First-principles data

We ran DFT (r2SCAN) on Ni2Ge [P-62m] and found that its enthalpy of formation is -0.26 eV atom⁻¹. In experiments on Ni2Ge (Pnma), the formation enthalpy is -110.1 kJ/mol.
When SrPo4Te3 [Pm-3m] is calculated with DFT (PBEsol), the enthalpy of formation is -0.41 eV atom⁻¹.
We ran DFT (PBEsol) on Au3Cd2In [P-3m1] and found that its enthalpy of formation is -0.17 eV atom⁻¹.
We ran DFT (r2SCAN) on YScZrB6 [P6mm] and found that its enthalpy of formation is -0.86 eV atom⁻¹.
When CdI2-type IrTe2 is calculated with optB86b-vdW, the enthalpy of formation is -0.23 eV atom⁻¹.
We ran DFT (r2SCAN) on Ir2GaAl [Fm-3m] and found that its enthalpy of formation is -0.72 eV atom⁻¹.
When ZnTiWO6 [P2_1] is calculated with DFT (r2SCAN), the enthalpy of formation is -2.46 eV atom⁻¹.
When Mg2Si5As8 [P-42m] is calculated with DFT (r2SCAN), the enthalpy of formation is -0.20 eV atom⁻¹.